First-principles data

hydroxylated anatase TiO2(001) surface with a terminal OH density of 4.7 nm⁻², reaction O-H* + TiCl4 → O-TiCl3* + HCl (first ligand exchange), 1.28 nm² simulation cell | HSE06-D3(BJ)//r²SCAN+rVV10 (remark: not checked against measurements) | reaction energy from separated reactants to separated products, best site found -0.62 eV
amorphous Si40O40N18C10H14 cell representing SiOCN with 11 at.% H, reaction Si-O + NH3 → Si-NH2 + H-O of one molecule with one Si-O bond, minimum over the sampled bonds of this type | PBE0-D3(BJ) on r²SCAN+rVV10 geometries (remark: the same calculation in r2SCAN+rVV10 missed its lab check on reaction energies; the glass is a bond-switching model) | reaction energy ΔE referenced to the isolated molecule and the bare glass, negative if favorable -0.91 eV
bare C54-TiSi2(001), reaction Ru(dmbd)(CO)3 → Ru(dmbd)(CO)2* + CO* (Ru(dmbd)(CO)3 = tricarbonyl(2,3-dimethylbutadiene)ruthenium), 1.57 nm² cell | r²SCAN+rVV10 (remark: not checked against measurements; other bonds change too; the slab has a lower form) | energy of the adsorbed products relative to the separated reactants -3.26 eV
H-covered Ge(001)-2×1, reaction SiH2(g) + H* → SiH3* (insertion in a surface bond) at a surface Ge atom, 2.56 nm² cell | ωB97M-V//r²SCAN+rVV10 (remark: not checked against measurements; a structure isn't fully relaxed) | reaction energy with the separated reactants as the zero of energy, to the product -2.82 eV
reaction PH* → H* + P* on Mo/N-terminated β-Mo2N(001) | optB88-vdW//rev-vdW-DF2 (remark: not checked against measurements; the program warned about an electronic state) | energy of reaction with all species adsorbed separately -0.49 eV
bare Mo(110), reaction MoO2Cl2 → MoO2Cl* + Cl* at a full inhibitor layer of trimethylamine (bound by NMe3 → C3H8N* + ½ H2; 3.3 per nm²), 1.54 nm² cell | r²SCAN+rVV10 (remark: not checked against measurements) | energy of the adsorbed products relative to the separated reactants -4.28 eV
bare Ru(0001), reaction HfCp(NMe2)3 → Hf(C5H5)(NMe2)2* + NMe2* (HfCp(NMe2)3 = (cyclopentadienyl)tris(dimethylamido)hafnium) at a full inhibitor layer of benzenethiol (bound by PhSH → C6H5* + S* + ½ H2; 1.9 per nm²), 1.57 nm² cell | r²SCAN+rVV10 (remark: not checked against measurements; the inhibitors move aside, over an unknown barrier) | energy of the adsorbed products relative to the separated reactants -0.12 eV
amorphous MoO3 surface bearing 4.1 OH groups per square nanometer, a model of the native oxide on Mo metal, reaction O-[C3H9Si]* + MoO2Cl2 → O-MoOCl2(O[C3H9Si])* at a full inhibitor layer of (dimethylamino)trimethylsilane (bound by SiMe3(NMe2) + H* → SiC3H9* + C2H7N; 2.7 per nm²), less one molecule per cell,, 1.46 nm² periodic slab model | r²SCAN+rVV10 (remark: not checked against measurements; one patch of a glass that a learned potential made) | energy of the adsorbed products relative to the separated reactants -0.11 eV
amorphous Ta2O5 with 4.7 OH per nm², reaction OH* + Hacac → acac* + H2O (Hacac = acetylacetone (enol)), 1.27 nm² cell | HSE06-D3(BJ)//r²SCAN+rVV10 (remark: not checked against measurements; one patch of a glass that a learned potential made; the slab has a lower form) | energy of the adsorbed products relative to the separated reactants -1.09 eV | ΔE_rxn (separated reactants → separated products) -0.87 eV | E_des of the gaseous product 0.22 eV
carbon-bridged OSG (SiCOH) with bridging CH2:O = 1:3 (model Si32C16O48H32), reaction Si-O + H2 → Si-H + H-O of one molecule with one Si-O bond, scission of one 1.62 Å bond chosen for its low-energy product, with 4 O around the attacked silicon and 2 Si subtending 162° at the leaving oxygen | rev-vdW-DF2 on r²SCAN+rVV10 geometries (remark: the same calculation in r2SCAN+rVV10 missed its lab check on reaction energies; the glass is a bond-switching model) | reaction energy ΔE referenced to the isolated molecule and the bare glass, negative if favorable 0.74 eV
the reaction OC(O)CFO* → OC(O)CO* + F* on Cu(111) | optB88-vdW//rev-vdW-DF2 (remark: not checked against measurements) | energy of reaction with all species adsorbed separately 0.51 eV
the reaction Mo((CH3)3CN)* → Mo* + (CH3)3CN* on Mo/Si-terminated tetragonal MoSi2(110) | RPBE//rev-vdW-DF2 (remark: this method puts whole depositions too far uphill) | energy of reaction with all species adsorbed separately 0.03 eV
clean AlN(0001) 2x2, Al adatom model, reaction GeH4(g) → GeH3* + H* (dissociative adsorption; GeH3 goes to the Al rest atom and H to the Al adatom) at an adatom and the nearest rest atom (bare Al and bare Al), 1.00 nm² simulation cell | HSE06-D3(BJ)//r²SCAN+rVV10 (remark: not checked against measurements; one fragment hasn't reached its own site; other bonds change too; the product isn't quite the equation's) | reaction energy with the separated reactants as the zero of energy, to the product -1.89 eV
IrO2 (110) surface, no adsorbates, etch step CHF3(g) → CHF (on 1 O) + 2 F (each on 1 Ir) (CHF3 breaking its C-F bond), in-plane supercell area: 1.20 nm2 | rev-vdW-DF2//r²SCAN+rVV10 (remark: not checked against measurements; its electronic state is in doubt) | reaction energy with the separated reactants as the zero of energy -2.20 eV
H-terminated Si(100)-(2×1), one H per surface dimer atom, reaction Si-H* + HfCp(NMe2)3 → Si-NMe2* + HfH(C5H5)(NMe2)2 (HfCp(NMe2)3 = (cyclopentadienyl)tris(dimethylamido)hafnium), 1.18 nm² periodic slab model | rev-vdW-DF2//r²SCAN+rVV10 (remark: not checked against measurements) | energy of the adsorbed products relative to the separated reactants -0.24 eV | ΔE_rxn (separated reactants → separated products) 0.33 eV | E_des of the gaseous product 0.57 eV
loss of one N atom from adsorbed NCCN to the Rh(211) surface, leaving CCN* and N* | r²SCAN+rVV10//rev-vdW-DF2 (remark: not checked against measurements; the slab's lower magnetic state isn't used) | energy of reaction with all species adsorbed separately -0.86 eV
*AlHBr2 → *AlHBr + *Br on Al3Ta(110) (Al-terminated) | RPBE//rev-vdW-DF2 (remark: this method puts whole depositions too far uphill) | energy of reaction with all species adsorbed separately 0.44 eV
reaction Ru(EtCp)* → Ru(cyclo[C(CHCH3)CHCHCHCH])* + H* on Al-terminated RuAl(100) | optB88-vdW//rev-vdW-DF2 (remark: this method puts whole depositions too far uphill) | energy of reaction with all species adsorbed separately 0.56 eV
the reaction cyclo[C(CH3)N(CH3)SiN(CH3)]* → SiN(C(CH3)(NCH3))(CH3)* on Ir(111) | rev-vdW-DF2 (remark: not checked against measurements) | energy of reaction with all species adsorbed separately -0.07 eV
OH-terminated amorphous SiO2 (4.1 OH nm⁻²), reaction [C7H18NO2Si]* + Ru(tmm)(CO)3 → [C7H18NO2Si]Ru(tmm)(CO)2* + CO (Ru(tmm)(CO)3 = tricarbonyl(trimethylenemethane)ruthenium) at a full inhibitor layer of (3-aminopropyl)triethoxysilane (bound by APTES + H* → SiC7H18NO2* + C2H6O; 1.4 per nm²), less one molecule per cell,, 1.45 nm² periodic slab model | r²SCAN+rVV10 (remark: not checked against measurements; one patch of a glass that a learned potential made; the slab has a lower form) | energy of the adsorbed products relative to the separated reactants 0.47 eV | ΔE_rxn (separated reactants → separated products) 0.72 eV
a-Al2O3, reaction Al-O + CH3OH → Al-OCH3 + H-O of one molecule with one Al-O bond, attack at the Al of one AlO5 unit, on a typical 1.91 Å bond whose leaving O is shared by 4 Al at 91°, 92° and 156° to it | rev-vdW-DF2 on r²SCAN+rVV10 geometries (remark: the same calculation in r2SCAN+rVV10 missed its lab check on reaction energies; a learned potential made the glass; other bonds change too; the search is unsure in glasses with a metal; the attacked bond doesn't fully break; includes a lasting rearrangement of the glass) | reaction energy ΔE referenced to the isolated molecule and the bare glass, negative if favorable 3.66 eV
reaction Ti(N(CH3)2)2(Cp)* → Ti(N(CH3)2)2* + (Cp)* on Al-terminated γ-TiAl(110) | rev-vdW-DF2 (remark: this method puts whole depositions too far uphill) | energy of reaction with all species adsorbed separately 0.62 eV
a-CaMgSi2O6, reaction Mg-O + H2O → Mg-OH + H-O of one molecule with one Mg-O bond, 3-bond average, typical sites | r²SCAN on r²SCAN+rVV10 geometries (remark: the same calculation in r2SCAN+rVV10 missed its lab check on reaction energies; a learned potential made the glass; the search is unsure in glasses with a metal; at some sites the attacked bond doesn't fully break) | reaction energy ΔE referenced to the isolated molecule and the bare glass, negative if favorable 0.72 eV
the reaction AlHI2* → AlHI* + I* on Al/Ni-terminated NiAl(110) | r²SCAN+rVV10//rev-vdW-DF2 (remark: this method puts whole depositions too far uphill) | energy of reaction with all species adsorbed separately -0.19 eV
non-crystalline SiC hydrogenated to 42 at.% H (cell formula Si40C44H60), reaction Si-Si + H2O → Si-OH + H-Si of one molecule with one Si-Si bond, at one 2.39 Å bond picked for a low transition state, with the attacked Si bonded to 2 C and 2 Si, and the leaving Si to 1 H, 2 C and 1 Si at angles of 98°, 116° and 116° to the bond | PBE0-D3(BJ) on r²SCAN+rVV10 geometries (remark: the same calculation in r2SCAN+rVV10 missed its lab check on reaction energies; the glass is a bond-switching model) | reaction energy ΔE referenced to the isolated molecule and the bare glass, negative if favorable -0.62 eV
otherwise H-covered 4H-SiC(000-1) with bilayer steps, reaction Cl* + H* → HCl(g) (recombinative desorption) at an atom of a step's edge and the lower terrace's nearest (Si-Cl and C-H), 2.62 nm² cell | RPBE//r²SCAN+rVV10 (remark: not checked against measurements) | net reaction energy to the desorbed, separated products 3.90 eV | reaction energy with products still adsorbed 3.79 eV | desorption energy of the gas-phase product 0.11 eV
reaction Al(CH3)* → Al* + CH3* on Al-terminated θ-CuAl2(001) | r²SCAN+rVV10//rev-vdW-DF2 (remark: this method puts whole depositions too far uphill) | energy of reaction with all species adsorbed separately -0.04 eV
SiBr3CH3* → SiBr3* + CH3* on W(110) | r²SCAN+rVV10//rev-vdW-DF2 (remark: not checked against measurements) | energy of reaction with all species adsorbed separately -1.89 eV
reaction (EtCp)* → cyclo[C(CHCH3)CHCHCHCH]* + H* on Si-terminated CoSi2(111) | rev-vdW-DF2 (remark: not checked against measurements) | energy of reaction with all species adsorbed separately -0.06 eV
the reaction CH2NH* → CHNH* + H* on Si-terminated TiSi(210) (axes b < c < a) | RPBE//rev-vdW-DF2 (remark: not checked against measurements) | energy of reaction with all species adsorbed separately 0.18 eV
*SiI2 → *SiI + *I on the Ni/Si-terminated NiSi(111) facet | r²SCAN+rVV10//rev-vdW-DF2 (remark: not checked against measurements; the surface itself rearranges; a bond is so stretched that an adsorbate may be little more than its pieces) | energy of reaction with all species adsorbed separately -0.85 eV
hydrogenated a-C containing 36 atom % H (C96H54 supercell), reaction C=C + H2O → C(OH)-CH of one molecule with one C=C bond, at one 1.34 Å bond picked as typical, with the attacked C bonded to 1 H and 2 C, and the double bond's other C to 3 C at angles of 117° and 126° to the bond | r²SCAN on r²SCAN+rVV10 geometries (remark: the same calculation in r2SCAN+rVV10 missed its lab check on reaction energies; the glass is a bond-switching model) | reaction energy ΔE referenced to the isolated molecule and the bare glass, negative if favorable 1.07 eV